HSE06 gives titanium at the hafnium position paired with scandium at the hafnium position in hafnium(IV) oxide (HfO$_2$) in Pca2$_1$ (remark: the host may rearrange around Sc_Hf–Ti_Hf(+2); another spin is within 0.1 eV) a M$_{tot}$ (q = +2) of 3 μ_B.